First-principles data

Calculations on LaFe4Sb12 (Im-3) with PBE yield a density of states within about 0.4 eV of the Fermi level of 0.338 states/eV per atom, a spin polarisation near the Fermi level of -49.66 % and a largest spin moment on one atom of 0.355 μB.